r2SCAN on r2SCAN+rVV10 geometries gives 2H-MoSe2 (P63/mmc) with As on 2.08% of the Se sites (6.7×10²⁰ cm⁻³) (bulk layered crystal, periodic array of neutral dopants, at the undoped r2SCAN+rVV10 lattice, no spin-orbit coupling) (remark: not checked against measurements) a relative band velocity at EF (doped/undoped, with the dopant-array band-folding correction) of 0.96, an unfolded spectral weight at the Fermi level of 78 %, a contribution of arsenic orbitals to the band on the Fermi surface (FS) of 4.1 % and a replaced-atom character of the undoped band at the Fermi surface of 0.5 %.
LAK on r2SCAN geometries predicts that bulk InAs (F-43m) in which 3.12% of the indium sites are occupied by zinc (impurity density 5.6×10²⁰ cm⁻³) (neutral dopants in a periodic supercell, lattice constants fixed at the undoped r2SCAN+rVV10 values, without SOC) (remark: not checked against measurements) has a relative band velocity at EF (doped/undoped, with the dopant-array band-folding correction) of 0.99, an unfolded spectral weight at the Fermi level of 98 %, a contribution of zinc orbitals to the band on the Fermi surface (FS) of 1.6 % and a replaced-atom character of the undoped band at the Fermi surface of 0.8 %.
r2SCAN gives Ge (Fd-3m) with Te on 3.12% of the Ge sites (1.4×10²¹ cm⁻³) (periodic array of neutral dopants, at the undoped r2SCAN lattice, no spin-orbit coupling, conduction band edge taken at L) (remark: not checked against measurements) a relative band velocity at EF (doped/undoped, with the dopant-array band-folding correction) of 1, an unfolded spectral weight at the Fermi level of 72 %, a contribution of tellurium orbitals to the band on the Fermi surface (FS) of 12 % and a replaced-atom character of the undoped band at the Fermi surface of 3.1 %.
TASK on r2SCAN geometries predicts that In-site-doped InGaZnO4 (R3m, Si/(Si + In) = 4 at.%, N_Si = 4.9×10²⁰ cm⁻³) (crystalline, separate Ga and Zn layers, periodic dopants (q = 0), undoped r2SCAN cell, w/o SOC) (remark: not checked against measurements) has a relative band velocity at EF (doped/undoped, with the dopant-array band-folding correction) of 0.99, an unfolded spectral weight at the Fermi level of 98 %, a contribution of silicon orbitals to the band on the Fermi surface (FS) of 0.5 % and a replaced-atom character of the undoped band at the Fermi surface of 1.1 %.
HSE06 on r2SCAN geometries predicts that the β polymorph of Ga2O3 (C2/m) with 9.5×10²⁰ fluorine atoms per cm³ in place of 1.67% of its oxygen atoms (charge-neutral periodic doping, site bonded to 3 gallium atoms (1 tetrahedral), cell fixed to the undoped r2SCAN lattice, dopant site symmetry m, no spin-orbit interaction) (remark: not checked against measurements; another form is close in energy, and other methods may prefer it) has a relative band velocity at EF (doped/undoped, with the dopant-array band-folding correction) of 1.02, an unfolded spectral weight at the Fermi level of 98 %, a contribution of fluorine orbitals to the band on the Fermi surface (FS) of 0.7 % and a replaced-atom character of the undoped band at the Fermi surface of 0.9 %.
TASK on r2SCAN geometries predicts that bulk InAs (F-43m) in which 3.12% of the arsenic sites are occupied by silicon (impurity density 5.6×10²⁰ cm⁻³) (neutral dopants in a periodic supercell, lattice constants fixed at the undoped r2SCAN+rVV10 values, without SOC) (remark: not checked against measurements) has a relative band velocity at EF (doped/undoped, with the dopant-array band-folding correction) of 1.01, an unfolded spectral weight at the Fermi level of 90 %, a contribution of silicon orbitals to the band on the Fermi surface (FS) of 4.9 % and a replaced-atom character of the undoped band at the Fermi surface of 2.3 %.
r2SCAN gives bulk SiGe (F-43m) in which 3.12% of the silicon sites are occupied by indium (impurity density 7.3×10²⁰ cm⁻³) (ordered alloy phase, periodic dopants in the neutral charge state, undoped r2SCAN lattice vectors, spin-orbit effects omitted) (remark: not checked against measurements) a relative band velocity at EF (doped/undoped, with the dopant-array band-folding correction) of 0.97, an unfolded spectral weight at the Fermi level of 78 %, a contribution of indium orbitals to the band on the Fermi surface (FS) of 7.0 % and a replaced-atom character of the undoped band at the Fermi surface of 1.3 %.
LAK on r2SCAN geometries predicts that Si3Ge (P-4m2) with Ga on 2.08% of the Si sites (7.5×10²⁰ cm⁻³) (ordered alloy, periodic array of neutral dopants, site beside 2 Si and 2 Ge, at the undoped r2SCAN lattice, site symmetry mm2, no spin-orbit coupling) (remark: not checked against measurements; another form is close in energy, and other methods may prefer it) has a relative band velocity at EF (doped/undoped, with the dopant-array band-folding correction) of 0.99, an unfolded spectral weight at the Fermi level of 89 %, a contribution of gallium orbitals to the band on the Fermi surface (FS) of 5.7 % and a replaced-atom character of the undoped band at the Fermi surface of 1.4 %.
LAK on r2SCAN geometries gives 4H-SiC:Al (P63mc, 0.781% of Si sites, [Al] = 3.8×10²⁰ cm⁻³) (dopants: neutral and periodic, site: hexagonal, neighbors: 4 C, lattice: undoped r2SCAN, site symmetry: 3m, SOC: off) (remark: not checked against measurements; another form is close in energy, and other methods may prefer it; the mass is rough, as the band is strongly mixed) a relative band velocity at EF (doped/undoped, with the dopant-array band-folding correction) of 0.95.
r2SCAN predicts that InGaZnO4 (R3m) with Zr on 11.1% of the In sites (1.4×10²¹ cm⁻³) (crystal with Ga and Zn in separate layers, periodic array of neutral dopants, at the undoped r2SCAN lattice, no spin-orbit coupling) (remark: not checked against measurements) has a relative band velocity at EF (doped/undoped, with the dopant-array band-folding correction) of 0.97, an unfolded spectral weight at the Fermi level of 96 %, a contribution of zirconium orbitals to the band on the Fermi surface (FS) of 1.1 % and a replaced-atom character of the undoped band at the Fermi surface of 3.0 %.
LAK on r2SCAN geometries gives InAs (F-43m) with Be on 3.12% of the In sites (5.6×10²⁰ cm⁻³) (periodic array of neutral dopants, at the undoped r2SCAN+rVV10 lattice, no spin-orbit coupling) (remark: not checked against measurements) a relative band velocity at EF (doped/undoped, with the dopant-array band-folding correction) of 0.97, an unfolded spectral weight at the Fermi level of 98 %, a contribution of beryllium orbitals to the band on the Fermi surface (FS) of 0.4 % and a replaced-atom character of the undoped band at the Fermi surface of 0.8 %.
TASK on r2SCAN geometries gives 4H-SiC (P63mc) with Sb on 1.56% of the C sites (7.6×10²⁰ cm⁻³) (periodic array of neutral dopants, site beside 4 Si (hexagonal), at the undoped r2SCAN lattice, site symmetry 3m, no spin-orbit coupling) (remark: not checked against measurements; another form is close in energy, and other methods may prefer it) a relative band velocity at EF (doped/undoped, with the dopant-array band-folding correction) of 1, an unfolded spectral weight at the Fermi level of 94 %, a contribution of antimony orbitals to the band on the Fermi surface (FS) of 3.2 % and a replaced-atom character of the undoped band at the Fermi surface of 0.3 %.
r2SCAN gives ZnO:S (P63mc, [S] = 1.2×10²¹ cm⁻³, 2.78% of O sites) (periodic charge-neutral doping, pristine r2SCAN lattice constants, SOC not included) (remark: not checked against measurements) a v_doped/v_undoped (conduction band velocity, supercell folding corrected, at the filling level for one electron per dopant) of 1, a Bloch character of the unfolded conduction band at the filling level for one electron per dopant atom of 97 %, a proportion of conduction-band wavefunction weight on S sites at EF assuming one electron per dopant of 1.7 % and a projected weight of the undoped conduction band on the atom to be replaced, at the level one electron per dopant would reach of 1.6 %.
HSE06 on r2SCAN+rVV10 geometries predicts that phosphorus-doped 2H-MoS2 (P63/mmc) at a doping level of 7.7×10²⁰ atoms/cm³ (2.08% S-site substitution) (neutral dopants periodically arranged in the layered bulk, cell fixed to the undoped r2SCAN+rVV10 one, spin-orbit interaction omitted) (remark: not checked against measurements) has a relative band velocity at EF (doped/undoped, with the dopant-array band-folding correction) of 1, an unfolded spectral weight at the Fermi level of 81 %, a contribution of phosphorus orbitals to the band on the Fermi surface (FS) of 6.9 % and a replaced-atom character of the undoped band at the Fermi surface of 0.7 %.
r2SCAN predicts that boron-doped germanium (Fd-3m) with a substitutional dopant concentration of 3.4×10²⁰ cm⁻³ (0.781 at.%) (non-SOC calculation, ordered array of neutral impurities, host at its undoped r2SCAN lattice constants, conduction band edge defined at L) (remark: not checked against measurements) has a relative band velocity at EF (doped/undoped, with the dopant-array band-folding correction) of 0.99, an unfolded spectral weight at the Fermi level of 99 %, a contribution of boron orbitals to the band on the Fermi surface (FS) of 0.7 % and a replaced-atom character of the undoped band at the Fermi surface of 0.8 %.
HSE06 on r2SCAN geometries gives InGaZnO4:B (R3m, 25% substitution on the Ga site, [B] = 3.1×10²¹ cm⁻³) (crystal with Ga and Zn in separate layers, periodic array of neutral dopants, at the undoped r2SCAN lattice, site symmetry 3m, no spin-orbit coupling) (remark: not checked against measurements) a v_doped/v_undoped (conduction band velocity, supercell folding corrected, at the filling level for one electron per dopant) of 0.87, a Bloch character of the unfolded conduction band at the filling level for one electron per dopant atom of 53 %, a proportion of conduction-band wavefunction weight on B sites at EF assuming one electron per dopant of 3.1 % and a projected weight of the undoped conduction band on the atom to be replaced, at the level one electron per dopant would reach of 4.3 %.
LAK on r2SCAN geometries predicts that 4H-SiC (P63mc) doped with aluminum to 3.0×10²¹ cm⁻³ (6.25% of the silicon sites) (dopants: neutral and periodic, site: hexagonal, neighbors: 4 C, lattice: undoped r2SCAN, site symmetry: 3m, SOC: off) (remark: not checked against measurements; another form is close in energy, and other methods may prefer it; the mass is rough, as the band is strongly mixed) has a relative band velocity at EF (doped/undoped, with the dopant-array band-folding correction) of 0.81.
LAK on r2SCAN+rVV10 geometries predicts that hexagonal WSe2 (2H, P63/mmc) with 12.5% Ta occupancy of the W site (2.0×10²¹ Ta atoms/cm³) (neutral dopants periodically arranged in the layered bulk, cell fixed to the undoped r2SCAN+rVV10 one, spin-orbit interaction omitted) (remark: not checked against measurements) has a relative band velocity at EF (doped/undoped, with the dopant-array band-folding correction) of 0.98, an unfolded spectral weight at the Fermi level of 86 %, a contribution of tantalum orbitals to the band on the Fermi surface (FS) of 12 % and a replaced-atom character of the undoped band at the Fermi surface of 9.4 %.
HSE06 on r2SCAN+rVV10 geometries gives 2H-MoS2 (P63/mmc) with Nb on 4.17% of the Mo sites (7.7×10²⁰ cm⁻³) (bulk layered crystal, periodic array of neutral dopants, at the undoped r2SCAN+rVV10 lattice, no spin-orbit coupling) (remark: not checked against measurements) a relative band velocity at EF (doped/undoped, with the dopant-array band-folding correction) of 1.01, an unfolded spectral weight at the Fermi level of 88 %, a contribution of niobium orbitals to the band on the Fermi surface (FS) of 5.7 % and a replaced-atom character of the undoped band at the Fermi surface of 2.9 %.
HSE06 on r2SCAN geometries predicts that InP (F-43m) at 6.25% Bi occupancy of the P site (1.2×10²¹ Bi atoms per cm³) (neutral dopants in a periodic supercell, lattice constants fixed at the undoped r2SCAN+rVV10 values, without SOC) (remark: not checked against measurements) has a v_doped/v_undoped (conduction band velocity, supercell folding corrected, at the filling level for one electron per dopant) of 1.02, a Bloch character of the unfolded conduction band at the filling level for one electron per dopant atom of 88 %, a proportion of conduction-band wavefunction weight on Bi sites at EF assuming one electron per dopant of 1.3 % and a projected weight of the undoped conduction band on the atom to be replaced, at the level one electron per dopant would reach of 2.7 %.
TASK on r2SCAN geometries gives InGaZnO4:Sc (R3m, 25% substitution on the In site, [Sc] = 3.1×10²¹ cm⁻³) (crystalline, separate Ga and Zn layers, periodic dopants (q = 0), undoped r2SCAN cell, w/o SOC) (remark: not checked against measurements) a v_doped/v_undoped (conduction band velocity, supercell folding corrected, at the filling level for one electron per dopant) of 0.94, a Bloch character of the unfolded conduction band at the filling level for one electron per dopant atom of 91 %, a proportion of conduction-band wavefunction weight on Sc sites at EF assuming one electron per dopant of 4.1 % and a projected weight of the undoped conduction band on the atom to be replaced, at the level one electron per dopant would reach of 5.8 %.
LAK on r2SCAN geometries gives bulk InAs (F-43m) in which 3.12% of the indium sites are occupied by tin (impurity density 5.6×10²⁰ cm⁻³) (neutral dopants in a periodic supercell, lattice constants fixed at the undoped r2SCAN+rVV10 values, without SOC) (remark: not checked against measurements) a relative band velocity at EF (doped/undoped, with the dopant-array band-folding correction) of 0.95, an unfolded spectral weight at the Fermi level of 75 %, a contribution of tin orbitals to the band on the Fermi surface (FS) of 6.1 % and a replaced-atom character of the undoped band at the Fermi surface of 1.9 %.
TASK on r2SCAN geometries gives Si (Fd-3m) with Sn on 0.463% of the Si sites (2.3×10²⁰ cm⁻³) (periodic array of neutral dopants, at the undoped r2SCAN lattice, no spin-orbit coupling) (remark: not checked against measurements) a v_doped/v_undoped (conduction band velocity, supercell folding corrected, at the filling level for one electron per dopant) of 1, a Bloch character of the unfolded conduction band at the filling level for one electron per dopant atom of 99 %, a proportion of conduction-band wavefunction weight on Sn sites at EF assuming one electron per dopant of 0.7 % and a projected weight of the undoped conduction band on the atom to be replaced, at the level one electron per dopant would reach of 0.5 %.
HSE06 on r2SCAN geometries gives aluminum-doped germanium (Fd-3m) with a substitutional dopant concentration of 6.8×10²⁰ cm⁻³ (1.56 at.%) (non-SOC calculation, ordered array of neutral impurities, host at its undoped r2SCAN lattice constants, conduction band edge defined at L) (remark: not checked against measurements) a relative band velocity at EF (doped/undoped, with the dopant-array band-folding correction) of 1, an unfolded spectral weight at the Fermi level of 97 %, a contribution of aluminum orbitals to the band on the Fermi surface (FS) of 1.6 % and a replaced-atom character of the undoped band at the Fermi surface of 1.6 %.